Computed values

V4Ta2O9 in P321 was studied in r2SCAN+U, where its elastic shear modulus equals 75 GPa and its modulus of elasticity in tension equals 197 GPa.
Within r2SCAN, Sc7Ni2MgON7H2 in Pmmm is found to have a density of 4.58 g/cc, a ΔE vs. competing phases of 63 meV per atom, an atomization energy per atom of 5.77 eV atom⁻¹ and a DOS at E_F of 0.09 per eV per atom.
Within phonons alone in r2SCAN, at 300 K, Ag2PdLi2 in P4/mmm is found to have an electron λ_mfp (300 K, r2SCAN) of 26.1 nm.
Within r2SCAN+rVV10, Cu2VTe2 in R-3m is found to have a maximum local moment m_max of 2.47 Bohr magnetons, a magnetization of 0.00 T and an E(lowest non-FM order) − E(FM) of -42 meV per magnetic atom.
BiZn4Sb7 in P2_1 (temperature: 300) was studied in r2SCAN+rVV10, where its c-axis lattice thermal conductivity at 300 K from the Boltzmann transport equation with r2SCAN equals 5.24 W/mK.
Within r2SCAN, Ga4Si in I4/m is found to have a net spin moment of 0.00 Bohr magnetons per atom.
Within AMSET without the carriers' screening of phonons (r2SCAN's bands fitted to HSE06's, with spin-orbit coupling), Ge4Te3S in R-3m (temperature: 600, bands: hse06, carriers: holes, doping: 19) is found to have a p-type Seebeck coefficient S (10¹⁹ cm⁻³, 600 K, AMSET) of 312 μV K⁻¹.
Within r2SCAN+rVV10, SnCs5As2P in P2_1/c (temperature: 300) is found to have a c-axis lattice thermal conductivity at 300 K from the Boltzmann transport equation with r2SCAN of 0.22 W/mK.
ZnAlSbTe in R3m was studied in G₀W₀@r2SCAN, with spin-orbit coupling where it matters, averaged at 300 K, over all directions, where its average hole effective mass (G0W0) equals 0.37 m_e.
Within r2SCAN+rVV10, Na2ThAs2 in P-3m1 is found to have a bulk modulus B of 49 GPa.
Ta3TiSr4O12 in P4/mmm was studied in r2SCAN, where its lowest plasma energy E_p over electric-field directions equals 4.04 eV, its ratio of the second-largest to the largest principal plasma energy equals 1, its solar absorptance α_s (flat surface) equals 42 %, its visible light transmission (VLT) at 10 nm film thickness equals 95 %, its plasmonic figure of merit −ε′/ε″ at 633 nm equals 2.21 and its optical reflectivity at a wavelength of 633 nm equals 66 %.
Within r2SCAN+U+rVV10, tripotassium nonachloroditungstate in P6_3/m is found to have a net spin moment of 0.00 Bohr magnetons per atom.
Ti4SiC3 MAX phase was studied in PBEsol, where its formation enthalpy equals -0.92 eV atom⁻¹.
Within r2SCAN, NbSm3O7 in P2_1/c is found to have a bulk modulus B of 110 GPa.
Cs2NbO2F5 in Fmm2 was studied in HSE06, where its calculated VBM–CBM gap equals 4.48 eV.
Within r2SCAN, Sc3S4 in R-3m is found to have a plasma frequency along the a axis of 3.06 eV, an intraband plasma frequency for b-axis polarisation of 3.06 eV and a plasma frequency ω_p along c of 0.35 eV.